[CCSD(T) with measured sublimation enthalpies] reaction Ru(CH2CHCH2)2(cod)(g) + 3 CH3CH(CH3)OH(g) → Ru(s) + 3 CH3C(CH3)O(g) + 14/3 CH3CHCH2(g), cod: 1,5-cyclooctadiene: ΔH_rxn(298 K) = 0.64 eV
[r2SCAN+rVV10] a-Si₃N₄ surface bearing 4.3 NH₂ groups and 4.3 NH groups per nm², reaction N-H* + Ru(EtCp)(NC4H4) → N-Ru(NC4H4)* + EtCpH (Ru(EtCp)(NC4H4) = (ethylcyclopentadienyl)(pyrrolyl)ruthenium), slab cell with a surface area of 1.16 nm² (remark: a structure isn't fully relaxed; its edge-sharing tetrahedra may be unusually reactive; one patch of a glass that a learned potential made; the slab has a lower form): length of the new Ru-N bond in the product = 1.99 Å
[r2SCAN] tantalum disilicide in P6₂22 (remark: not checked against measurements): bulk ballistic conductance per unit area along [101̄0] at 300 K = 0.355 ×10¹⁵ S/m²
[LAK ΔSCF on r2SCAN geometries] amorphous In-Ga-Zn-O (In:Ga:Zn = 2:2:1), Ga atom (neighbours O at 1.88, 1.91, 1.97 and 2.00 Å; H at 1.75 Å; nearest metal Zn at 2.71 Å; 1.75 Å from the defect) at interstitial H (charge -1; as H on metal; nearest metals Ga at 1.8 Å, Zn at 1.9 Å, In at 2.0 Å, Ga at 3.3 Å and Zn at 3.7 Å) (remark: not checked against measurements; a learned potential made the glass; usually not the lowest form at this charge; without the cell's charged background, about 0.2 eV higher per unit of positive charge): Ga 2p chemical shift in binding energy, referenced to the average of all Ga sites in the defect-free film = 0.29 eV